Computed values

dissociative attachment of a free electron to ZnCl(OCH2CF3) (gas phase, products Zn(OCH2CF3)⁻ and Cl) by ωB97M-V//ωB97X-D3(BJ) (remark: not checked against measurements) -> thermochemical threshold energy at 0 K 2.37 eV
gas-phase dissociative electron attachment e⁻ + RhCp(CO)(NCMe) → RhCp(CO)⁻ + MeCN, NCMe: acetonitrile by ωB97M-V//ωB97X-D3(BJ) (remark: not checked against measurements) -> thermochemical threshold energy at 0 K -0.19 eV
gas-phase dissociative ionization e⁻ + MoCl4(OiPr) → MoCl4 + OiPr⁺ (rearranged) + 2 e⁻ by PBE0-D3(BJ)//ωB97X-D3(BJ) (remark: not checked against measurements) -> thermochemical threshold energy at 0 K 7.98 eV
the gas-phase dissociative electron attachment e⁻ + AuMe3 → AuMe2 + CH3⁻ by B2GP-PLYP-D3(BJ)//ωB97X-D3(BJ) (remark: not checked against measurements) -> thermochemical threshold energy at 0 K 1.75 eV
gas-phase electron-impact dissociative ionization e + ZrF2Cl2 → ZrFCl2⁺ + F + 2e by B2GP-PLYP-D3(BJ)//ωB97X-D3(BJ) (remark: not checked against measurements) -> thermochemical threshold energy at 0 K 14.45 eV
the gas-phase dissociative electron attachment e⁻ + ZnMe(SiCl3) → ZnMe⁻ + SiCl3 by B2GP-PLYP-D3(BJ)//ωB97X-D3(BJ) (remark: not checked against measurements) -> thermochemical threshold energy at 0 K 2.31 eV
H⁻ formation from CF3CH=CHCF3 by gas-phase DEA with CF3CHCCF3 as the neutral co-product, parent molecule: (E)-1,1,1,4,4,4-hexafluoro-2-butene by B2GP-PLYP-D3(BJ)//ωB97X-D3(BJ) (remark: not checked against measurements) -> thermochemical threshold energy at 0 K 4.36 eV
ion-pair process e⁻ + MoBr2(CO)4 → [MoBr2(CO)3]⁻ + [CO]⁺ + e⁻ (gas phase) by PBE0-D3(BJ)//ωB97X-D3(BJ) (remark: not checked against measurements) -> thermochemical threshold energy at 0 K 11.82 eV